DFT results

formula, symmetry, case, theory, remark, result
the first intermediate in the aqueous cleavage of the Ti-O bond of Ti(OH)3-OTi(OH)3 (a cluster model of TiO2) by HF2⁻, -, "4 further explicit waters, etchant at 1 mol/L, a path on which the metal first binds the new group; at this point: with the bond whole and a new group other than water on the metal", B3LYP-D4/C-PCM, -, Ti–O(leaving group) distance 1.890 angstrom; length of the new Ti-F bond 1.875 angstrom; angle of the new bond relative to the bond to the leaving group 162 deg
SiH3SiH2 adsorbed on Cl-precovered Ru(0001) with 5.9 Cl atoms per nm², -, cell cross-section 1.02 nm^2, optB88-vdW//rev-vdW-DF2, the same calculation in rev-vdW-DF2 missed its lab check on clean surfaces; an adsorbate has partly split, "formation energy (reference species: SiH4(g), H2(g)) -2.48 eV"
hexagonal boron nitride, -, "nearest-neighbor O_N–H_i pair, at the measured lattice, charge +1, spin 1/2, about Cs symmetry, nucleus: B with 3 N at 1.43 to 1.45 Å, 2.97 Å from the atom with the most spin, mean of 2 alike", PBEsol on HSE06 geometries, -, isotropic ¹¹B hyperfine coupling constant -2.92 MHz; ¹¹B anisotropic hyperfine constant b (A∥ = a + 2b) -0.94 MHz; e²qQ/h for ¹¹B 3.39 MHz; net unpaired spin inside the atomic Voronoi polyhedron 0.011 electrons
Al3Ni2, P-3m1, "vacancy-assisted Mg migration, begun from Mg on an Ni site and an Ni vacancy, lowest pair configuration with Mg relocated to an Al site", optB86b-vdW on r2SCAN geometries, the same calculation in r2SCAN missed its lab check; an upper bound, activation energy of diffusion at a fixed vacancy concentration 1.79 eV
Mo3Si, Pm-3n, "dissolved In, rich limits set by the pure elements or spontaneous vacancies, ignoring other compounds", PBEsol on r2SCAN geometries, the same calculation in r2SCAN missed its lab check; this route is in doubt, "equilibrium activation energy Q for diffusion via Mo vacancies in the Mo-rich limit, measured from its lowest-energy site 6.65 eV; equilibrium activation energy for diffusion by the Mo vacancy mechanism, relative to its most stable site (Si-rich limit) 4.18 eV"
diamond-cubic germanium, Fd-3m, "nearest-neighbor C_Ge–N_Ge pair, at the measured lattice, charge 0, spin 1/2, about C3v symmetry, nucleus: N with 3 Ge at 1.94 to 1.95 Å, part of the defect, 3.61 Å from the atom with the most spin", DD-PBE0 on HSE06 geometries, -, isotropic hyperfine parameter A_iso of ¹⁴N 4.96 MHz; ¹⁴N dipolar HFCC A_dip (A∥ = A_iso + 2A_dip) 0.16 MHz; e²Qq/h (¹⁴N) -4.48 MHz; net unpaired spin inside the atomic Voronoi polyhedron 0.009 electrons
SiHCl3* → SiHCl2* + Cl* over Si-terminated tetragonal MoSi2(112) in the presence of 4.0 N(CH3)2 per nm², -, cell cross-section 1.24 nm^2, harmonic transition-state theory on optB88-vdW//rev-vdW-DF2, "the same calculation in rev-vdW-DF2 missed its lab check on clean surfaces' barriers; the barrier may be too low, as DFT didn't follow the whole path", "base-10 logarithm of the forward reaction rate constant in s⁻¹ at 200 °C 2.9; base-10 logarithm of the forward reaction rate constant in s⁻¹ at 300 °C 4.7; base-10 logarithm of the forward reaction rate constant in s⁻¹ at 400 °C 6.0; log10(k_rev/s⁻¹) at 300 °C, per site at unit coverages 1.8; log10(sr) at 300 °C, with sr the reactive sticking coefficient without blocking by the layer -7.7"
amorphous In-Zn oxide (In:Zn = 1:1), -, "O atom (bonded to 3 In and 1 Zn; 3.12 Å from the defect) at interstitial H (charge +1; as a hydroxyl; nearest metals Zn at 2.2 Å, In at 2.6 Å, In at 2.7 Å, In at 2.7 Å and In at 2.9 Å)", r²SCAN, such values missed their lab check; a learned potential made the glass, NQCC C_Q for ¹⁷O -1.77 MHz; electric field gradient asymmetry parameter 0.79
PtAl2, Fm-3m, Ag on Al's site, PBEsol on r2SCAN geometries, not checked against measurements, "Ag impurity formation energy, referenced to bulk Ag and bulk Al 1.58 eV"
hydrogen-passivated Si(100)-2×1 surface with one H bonded to each dimer Si atom, -, "reaction Si-H* + Al(OiPr)3 → Si-Al(OiPr)2* + iPrOH (ligand exchange on a hydrogen-ended surface), slab area 1.18 nm² per cell", HSE06-D3(BJ)//r2SCAN+rVV10 with a ωB97M-V cluster correction, not checked against measurements, adsorption energy E_ads of the reactant (negative = exothermic) -0.86 eV; reaction energy from separated reactants to separated products 0.51 eV; pre-desorption reaction energy E_rxn (vs. separated reactants) -0.74 eV; desorption energy of the gas-phase product 1.26 eV
3C-carborundum, F-43m, "Mg_Si defect, 3C polytype, charge -1, spin 1/2, about C3v symmetry, nucleus: Si with 4 C at 1.88 to 1.89 Å, 3.38 Å from the atom with the most spin, mean of 3 alike", PBEsol on HSE06 geometries, -, net unpaired spin inside the atomic Voronoi polyhedron 0.000 electrons
In_Al substitutional defect at the Σ5 (310)[001] symmetric tilt GB in CuAl2 (θ), -, one impurity atom per 0.91 nm², RPBE, not checked against measurements, "change in ideal work of separation per segregant atom, Rice-Wang thermodynamic model, segregant at its most favourable site on either fracture surface (negative if embrittling) -0.63 eV"
"bare cubic TaN(100), distorted", -, "C atom (bonded to 2 H, N and C; one of 4 alike) of intact adsorbed SiH2(NEt2)2, coverage 0.65 per nm²", r2SCAN on r2SCAN+rVV10 geometries, "the thin slab distorts; the surface is metastable, as it has a lower form; the hole is probably overscreened in this small cell", "QTAIM charge of C in the presence of the core hole, including the hole's charge -0.76 e; Bader electrons gained by the adsorbate upon core-hole creation (overestimates the charge transfer) 0.44"
the third intermediate in the aqueous cleavage of the Si-N bond of Si(OH)3-NHSiH3 (a cluster model of silicon nitride) by F⁻, -, "2 further explicit waters, etchant at 1 mol/L, associative path; at this point: adduct", B3LYP-D4/C-PCM, -, Si–N(leaving group) distance 2.098 angstrom; length of the new Si-F bond 1.729 angstrom; angle of the new bond relative to the bond to the leaving group 171 deg
clean W(110), -, "O atom (in CO; bonded to C, and to W of the surface; one of 2 alike) of the adsorbed product of the step Co(C5H5)(CO)* → Co(C5H5)* + CO* (earlier: CoCp(CO)2 dissociates at its bond to CO), surface concentration Γ = 0.88 nm⁻²", r2SCAN ΔSCF on r2SCAN+rVV10 geometries, "its lab check passed, but had no case like this; the product may have lower forms", BE(O 1s) relative to the Fermi edge with single-line experimental calibration 531.02 eV
wurtzite gallium mononitride, -, "nearest-neighbor Mg_Ga–Va_Ga pair, total magnetic moment 3 μB for q = -1 and 2 μB for q = -2", HSE06, the spin is unsure; the pair isn't bound at some charges; such energies were too low in their lab check, "vertical PL energy, conduction band electron captured by the defect at q = -1 1.00 eV; vertical defect-to-conduction-band transition energy, initial charge -2 2.00 eV; vertical photoluminescence energy for hole capture at charge -2 1.21 eV; vertical photoionisation energy for hole release from charge state -1 2.22 eV"
H_i in a-In-Si-O (In:Si = 5:1), -, "155-atom cell, configuration 2", HISS + transition-state theory with r2SCAN prefactors, "a learned potential made the glass; the activation energy is too high, to judge by measurements on In-Ga-Zn oxides", "log₁₀ Dq (cm² s⁻¹), q = +1, at 100 °C -20.8; log₁₀ Dq (cm² s⁻¹), q = +1, at 200 °C -16.6; log₁₀ Dq (cm² s⁻¹), q = +1, at 300 °C -13.9; log₁₀ Dq (cm² s⁻¹), q = +1, at 400 °C -12.0"
hafnon (hafnium(IV) silicate), -, W_Si defect, r²SCAN, -, "nearest-neighbour W–O distance, charge state +2 1.76 angstrom; off-center distance of the W dopant, charge state +2 0.00 angstrom; nearest-neighbour W–O distance, charge state +1 1.81 angstrom; off-center distance of the W dopant, charge state +1 0.00 angstrom; nearest-neighbour W–O distance, charge state 0 1.85 angstrom; off-center distance of the W dopant, charge state 0 0.04 angstrom"
the gas-phase oxidative addition Ru(Me-amd)2(CO) + SiH2Cl2 → RuH(Me-amd)2(SiHCl2)(CO), -, "Me-amd: N,N'-dimethylacetamidinate", ωB97M-V//ωB97X-D3(BJ), this method missed its lab check on transition metals' reaction enthalpies; the bond is only partly broken in the product, ΔH of reaction at 298 K -137.0 kJ mol⁻¹; Gibbs free energy of reaction at 100 °C and 1 bar -61.3 kJ mol⁻¹; Gibbs free energy of reaction at 200 °C and 1 bar -41.2 kJ mol⁻¹; Gibbs free energy of reaction at 300 °C and 1 bar -21.4 kJ mol⁻¹; Gibbs free energy of reaction at 400 °C and 1 bar -1.8 kJ mol⁻¹
tetragonal germanium(IV) oxide, -, "nearest-neighbor F_O–Si_Ge pair, q = +1", r²SCAN, -, Bader charge of one O atom 3.5 Å from the defect center -1.27 e; O Bader charge averaged over 2 atoms located 4.6 Å from the center of the defect -1.29 e
the gas-phase protolysis Ta(NH2)I4 + NH3 → Ta(NH2)2I3 + HI, -, -, r2SCAN-D4//ωB97X-D3(BJ), the same calculation in ωB97M-V missed its lab check on activation energies, "TS enthalpy at 298 K relative to separated reactants (singlet pathway, step 1 of 2) -2.0 kJ mol⁻¹"
a regular Si-Si bond with added OH near the interface of Si4O5N2 on Si(001), -, 1.0 Å into the Si from interface 1, TASK, one site in one model; one charge is only metastable; a lower structure may be missing; its rebonding leaves an atom further out short of a bond; the defect moves or rebonds away from this site; the same calculation in HSE06 missed its lab check, thermodynamic transition level ε(+1/0) relative to the Si valence band maximum 1.36 eV; thermodynamic transition level ε(0/-1) relative to the Si valence band maximum -0.05 eV
"a-HfO2, initially bare, with O swapped for 2 Cl at 2.5 nm⁻²", -, "recoil ejection of HfCl from the surface, E_kick = 19.79 eV away from the surface along its normal, on HfCl as a whole incl. bridging ligands, single run, 3 Hf-O, 3 Hf-Cl and 1 Cl-Hf anchoring bonds, Hf 3.63 Å below the topmost atom, 1.19 nm² cell, 0 K, fragment tracked as kicked atoms with attached ligands, dissociated ones removed", r2SCAN molecular dynamics, "may be off, as the trajectory didn't conserve energy well; a learned potential made the glass", M_frag (atomic spheres) at 13.94 fs 0.00 μB; M_frag (atomic spheres) at 25.82 fs 0.00 μB; M_frag (atomic spheres) at 40.99 fs 0.00 μB; M_frag (atomic spheres) at 58.67 fs 0.00 μB; M_frag (atomic spheres) at 79.24 fs 0.00 μB; M_frag (atomic spheres) at 103.26 fs 0.00 μB
sublimation 1/2 Ga2(C7H16NO)2(tBu)4(s) → GaC15H34NO(g) (C7H16NO has SMILES CC(C)(C)NCCC[O-]), -, "type: molecular crystal, space group: C2/c, Z (primitive): 4, model: ordered (actual crystal disordered)", r2SCAN+rVV10//rev-vdW-DF2, the same calculation in rev-vdW-DF2 missed its lab check on differences between like compounds, static-lattice sublimation energy 128.2 kJ mol⁻¹; estimated sublimation enthalpy ΔH_sub at 298 K (static ΔE_sub − 2RT) 123.2 kJ mol⁻¹